Ge₂In₃La₃Mn [P6̄2m] was studied in r2SCAN, where its formation energy equals -0.7 eV/atom.
Within r²SCAN+U, CoNa₄O₆Te [P2/c] is found to have an electron density-of-states effective mass of 0.29 m0, an effective conduction band density of states (300 K) of 4e+18 cm⁻³, an energy offset of the next same-spin conduction band of 0.59 eV, an exchange splitting between the conduction band minima of the two spin channels of 0.07 eV, a hole effective mass of 16 m0 and a hole DOS effective mass of 13 m0.